Calculated properties

Crystal	Symmetry	Functional	Magnetic moment [μ_B/atom]
Ca3Co4Ga2	C2/m	r²SCAN	0.47
cubic MnZnCs2Cl6	Fm-3m	r²SCAN+U+rVV10	0.00
monoclinic MoCrSr4O8	C2/m	r²SCAN+U	0.00
cubic MnYBa2O6	Fm-3m	r²SCAN+U	0.40
orthorhombic Ni5V3	Cmmm	r²SCAN	0.00
monoclinic RuCdCsCl6	C2	r²SCAN+rVV10	0.11
La3Pd2Cu	P21/m	r²SCAN	0.05
monoclinic NbMnLaSrO6	Pc	r²SCAN+U	0.00
rhombohedral EuRbO2	R-3m	r²SCAN	1.50
monoclinic Sr2CuO6H6	P21/c	r²SCAN	0.00
CoInPaS3	Cmcm	r²SCAN	0.17
monoclinic CoLi3Na3F8	C2/m	r²SCAN+U	0.00
Ta3V8Au	P3m1	r²SCAN	0.00
Ba4MnRuO8	Cmmm	r²SCAN+U	0.00
orthorhombic Nb2SrF11	Ibam	r²SCAN	0.07
tetragonal NbFr2Br4Cl2	I4/mmm	r²SCAN+rVV10	0.00